PBEsol on rescaled r2SCAN geometries predicts that diffusion of interstitial helium in WC (tungsten carbide) (space group P-6m2, No. 187) (remark: not checked against measurements) has an activation energy for migration along [001] neglecting zero-point energy of 1.00 eV and an E_m along [001] (incl. r2SCAN ZPE) of 0.99 eV.